r²SCAN run on In3BAs4 in Amm2, in the unit cell of In3BP4 finished: mean distance to the nearest neighbour = 2.293 Å, mean distance from the As site to its first shell of neighbours = 2.318 Å
WC run on BaPbTi2O6 in Amm2 finished: calculated band gap = 2.28 eV
r²SCAN50 run on TiPt2S2Se4 in Cm finished: calculated band gap = 3.02 eV
HSE run on NaHCl2 in Pnnm finished: calculated band gap = 6.89 eV
HSE run on La2Au6Zn in P-3m1 finished: calculated band gap = 0.00 eV
GGA-PBEsol run on Fe2AgIn3 in P4/mmm finished: formation energy = 0.22 eV/atom
PET-OMat-S (machine-learned potential) run on CaMn2Sn2 in I4/mmm (remark: not the ground state; doubtful: it relaxed to a cell whose proportions differ from the given one's by over 8%) finished: formation energy = -0.10 eV/atom
GGA-PBEsol run on Sb2O3 in Pccn, under uniaxial strain of -0.75% in the [001] direction finished: energy relative to the unstrained cell = 0.326 meV/atom, uniaxial stress, positive in tension = -0.695 GPa
GGA-PBEsol run on Mn2CrPd6 in Fmmm finished: volume = 14.3 Å³/atom
mBJ run on Si5Ge3Sn2 in Cm finished: hole mass (harmonic mean over directions) = 0.189 m_e
GGA-PBEsol run on InBPAs in R3m finished: volume = 17.8 Å³/atom
GAM run on GaSc3N4 in Imm2 finished: volume = 13.3 Å³/atom